interstitially B-doped Σ5 (310)[001] STGB in Al₃Sc (AuCu3 type), 0.95 solute atoms per nm²; RPBE (remark: not checked against measurements); E_seg at the most stable site vs. the same site type in bulk Al₃Sc (negative if bound): -0.92 eV